Simulation summary

* wurtzite CdSe, -1% (0001) biaxial strain: DFT-PBEsol conduction-band effective mass 0.05 m_e [experiment: unstrained CdSe (P63mc): electron mass = 0.13 m_e (mean value)]
* 2H-SnS2 [P-3m1]: DFT (LDA) conduction-band effective mass 0.35 m_e
* ordered Mg0.5Cd0.5Se [P3m1]: DFT (LDA) conduction-band effective mass 0.12 m_e
* CdS [Cmc21]: DFT-PBE conduction-band effective mass 0.12 m_e [experiment: CdS (P63mc): electron mass = 0.2 m_e (at Γ)]